Computed values

Task: estimate the DFT-HSE06 result for Ga2GeO5 (space group Pnnm, no. 58).
Answer: calculated band-gap energy 4.51 eV

Task: estimate the DFT-r2SCAN result for Zr2O(AsO4)2 (space group C2/m, no. 12).
Answer: total magnetic moment per atom 0.00 μB per atom